First-principles data

GGA-PBE gives Mg$_{2}$NiCu (space group P6$_{3}$mc) an energy of formation of -0.10 eV per atom.